Simulation summary

crystal & space group & system & theory & remark & result \\
\hline
NiAl$_3$ & No. 62 & Fe3C-type structure (c < a < b), (010)[100] shear, other stress components relaxed & RPBE & - & shear stress based on instantaneous area at a shear strain γ of 20.1% 9.23 GPa; shear stress based on instantaneous area at a shear strain γ of 21% 9.21 GPa; shear stress based on instantaneous area at a shear strain γ of 21.9% 9.15 GPa; shear stress based on instantaneous area at a shear strain γ of 22.8% 8.89 GPa; shear stress based on instantaneous area at a shear strain γ of 24.5% 7.98 GPa \\
amorphous Ga-Zn oxide (Ga:Zn = 2:1) & - & H atom (of a hydroxyl; nearest O at 1.008 and 1.56 Å; its O has Ga at 1.92 Å (which has 4 O), Zn at 2.05 Å (3 O), Zn at 2.28 Å (5 O)) at interstitial H (charge -1; as a hydroxyl; nearest metals Ga at 2.3 Å, Zn at 2.4 Å, Ga at 2.5 Å, Ga at 2.5 Å and Zn at 2.7 Å) & HSE06 on r²SCAN geometries & such values missed their lab check, which had only other elements; a learned potential made the glass; metals trap two of the electrons; includes a lasting rearrangement of the glass & electric quadrupole coupling constant C_Q of the ²H nucleus 0.171 MHz; EFG asymmetry parameter η 0.12 \\
rutile GeO$_2$ & - & substitutional Co on the Ge site, net magnetization 2 μB (q = -1), 3 μB (q = -2), metastable geometry for q = -1 & DFT (r2SCAN) & a lower electronic state was found; from an extrapolated curve; such barriers missed their lab check, and real ones can be far lower & classical barrier for hole capture at charge state -2 (configuration-coordinate diagram) 0.59 eV \\
a single Re adatom on bare Ge(100), with buckled dimers (p(2×2)) & - & including any reaction with the surface & r²SCAN+rVV10 & this method missed its lab check; an atom lies within the surface; it reacts with the surface, and a lower structure may well be missing & energy gain on adsorption of an isolated atom, E(slab) + E(free atom) − E(adatom/slab) 6.31 eV \\
gallium zinc oxide (amorphous, 1 Ga per 2 Zn) & - & O atom (bonded to 2 Ga and 2 Zn; 3.32 Å from the defect) at an O vacancy holding one H (charge -1; as H on metal; the missing O was bonded to 2 Ga and 1 Zn; nearest metals Zn at 1.8 Å, Ga at 1.9 Å, Ga at 2.1 Å, Zn at 2.7 Å and Ga at 3.4 Å) & LAK on r²SCAN geometries & such values missed their lab check; a learned potential made the glass; metals trap two of the electrons, and in HSE06 such forms are almost never as stable as charge +1 & ¹⁷O C_Q -1.51 MHz \\
diamond (C) & - & O–vacancy complex (O$_\text{C}$–V$_\text{C}$), net spin moment: 2 μB for charge 0, 3 μB for charge -1 & hybrid DFT (HSE06) & the spin is unsure; such energies were too low in their lab check & vertical emission energy for radiative electron capture at charge state 0 0.94 eV; Franck-Condon photoionization energy for electron release from charge -1 3.32 eV; vertical emission energy for radiative hole capture at charge state -1 1.98 eV; vertical hole photoionization energy of the defect in charge state 0 4.36 eV \\
WCl$_5$/GaAs(110) adsorption system with a bare substrate & - & not dissociated, surface concentration 0.74E14 cm-2 & ωB97M-V//r²SCAN+rVV10 & the same calculation in r2SCAN+rVV10 missed its lab check & ΔE$_{ads}$ (negative means binding) -1.74 eV \\
zinc blende ZnO with Na on 8.33% of the cation sites and Ga on 8.33% of the cation sites & - & stress-free, one quasi-random Zn40Na4Ga4O48 cell & DFT-LDA & not checked against measurements & energy referenced to the wurtzite polymorph -0.3 meV per formula unit \\
RhSi & No. 62 & substitutional Sb on the Rh site, chemical-potential range limited by precipitation of the pure elements or by vacancies forming spontaneously, without other compounds as competing phases & PBEsol on r²SCAN geometries & not checked against measurements & defect formation energy of dissolved Sb, Rh-rich chemical potentials, bulk Sb reference 4.09 eV; defect formation energy of dissolved Sb, Si-rich chemical potentials, bulk Sb reference 2.32 eV \\
the gas-phase insertion TaH3Cp2 + SiCl2 → TaH2(SiHCl2)Cp2 & - & - & r²SCAN-D4//ωB97X-D3(BJ) & the same calculation in ωB97M-V missed its lab check on activation energies & Δ‡H at 298 K (singlet PES, referenced to separated reactants) -64.2 kJ mol⁻¹ \\
SiO2 on Si0.5Ge0.5(001) strained to Si & - & Si dangling bond (backed by two Si and one Ge, a centre of the Pb family) near the interface, 0.9 Å into the Si0.5Ge0.5 from interface 1, total charge 0, reaction: Si-H → H in one of that atom's back bonds & DFT (r2SCAN) & one path at one site in one model; only H's modes are counted, with one too many at the saddle; the same calculation in HSE06 missed its lab check & zero-point energy contribution to the forward reaction barrier for hydrogen (¹H) -0.002 eV; zero-point energy correction to the forward activation energy, with deuterium -0.001 eV; zero-point energy correction to the reverse barrier for hydrogen -0.010 eV; ΔE$_{ZPE}$,rev (D) -0.007 eV; ZPE(final state) − ZPE(initial state), H isotope 0.008 eV; ΔZPE of reaction for D 0.006 eV \\
bare rutile TiO2(110) & - & adsorbed product of the step SiH3(NiPr2) → SiH3* + NiPr2*, coverage 0.87 per nm² & r²SCAN on r²SCAN+rVV10 geometries & the product may have lower forms & ΔE$_{vac}$ (adsorbate-covered minus adsorbate-free surface) -1.08 eV \\
free-standing (001) slab of monoclinic (P21/c) ZrO$_2$ with 6 cation layers & - & 2×1 cell, bare, doped with 1 N for O and 1 F for O per 54 Å² cell, dopants in the middle layers & r²SCAN+rVV10 & not checked against measurements & N dopant solution energy vs. HF and NH$_3$ taken in and H$_2$O expelled 1.829 eV per N; magnitude of the doping-induced change in the vacuum-level step 0.13 eV \\
a-Ga$_2$O$_3$ & - & O atom (bonded to 3 Ga; 3.80 Å from the defect) at interstitial H (charge -1; as a hydroxyl; nearest metals Ga at 2.4 Å, Ga at 2.5 Å, Ga at 2.7 Å, Ga at 2.9 Å and Ga at 3.2 Å) & DFT (r2SCAN) & not checked against measurements; a learned potential made the glass; metals trap two of the electrons; includes a lasting rearrangement of the glass; without the cell's charged background, about 0.2 eV higher per unit of positive charge; with the core hole its sign may differ & initial-state O 1s core-level shift (CLS) from the mean O binding energy in the defect-free film -0.55 eV; initial-state oxygen 1s core-electron binding energy minus that of the same atom without the defect 0.23 eV \\
Ru(0001), with a quarter layer of O in hcp hollows (2×2) & - & C atom (bonded to 2 H, N and C) of intact adsorbed HNEtMe, coverage 0.99 per nm² & r²SCAN on r²SCAN+rVV10 geometries & - & ground-state QTAIM charge of C 0.36 e; q$_{Bader}$(C) with the core hole (hole charge included) -0.76 e; number of electrons gained by the adsorbate on core-hole formation from Bader analysis, which overestimates the charge transfer 0.34 \\
the aqueous cleavage of the Si-N bond of SiF3-N(CH3)2 (a cluster model of SiCN) by HF & - & 3 further explicit waters, etchant at 1 mol/L, associative path & DLPNO-CCSD(T)/CBS//B3LYP-D4 plus ωB97M-V/SMD solvation & this method missed its lab check & ΔG of the product complex vs. separated reactants (25 °C) -119.3 kJ mol⁻¹ \\